compound & symmetry & system & functional & remark & result & lab value \\
\hline
N4Rb2TiW & I-4 & +2% biaxial strain in the (001) plane, other dimensions held & SCAN+rVV10 & - & average electron effective mass 0.51 mₑ & - \\
TaMnIr2 & Pmmm & at 2 GPa & MGGAC & not the ground state; doubtful: the run may have ended in a false, metastable or unconverged electronic or spin state & magnetic moment 0.04 μB per atom & - \\
Al2CuTi2 & R3m & +2% uniaxial strain along [0001] & PBEsol & - & DOS within ~0.2 eV of EF 0.867 states/eV per atom; ΔE vs. the undeformed cell 3.957 meV/atom; uniaxial stress (tension positive) 3.917 GPa & - \\
HfS6Ti2 & C2/m & on the lattice of HfZr2S6 & GLLB-SC & - & theoretical minimum direct band gap 1.186 eV & - \\
ZnSiP2 & Aem2 & on the lattice of ZnGeP2 & PBEsol & doubtful: the gap is so narrow that the bands may be inverted & hole effective mass (harmonic mean over directions) 0.465 mₑ & unstrained ZnSiP2 (I-42d): hole mass 0.4 m_e \\
RhV7 & I4/mmm & - & r2SCAN & - & E_f -0.22 eV/atom & - \\
hexagonal NTa2 & P-31m & +0.75% biaxial strain in the (0001) plane & LDA & - & DOS within ~0.2 eV of EF 0.349 states/eV per atom; ΔE vs. the undeformed cell 2.058 meV/atom; mean in-plane stress σ∥ (positive = tensile) 3.629 GPa & - \\
AsIrTe & Pca2_1 & -0.75% uniaxial strain along [010] & PBEsol & - & average electron effective mass 0.65 mₑ & - \\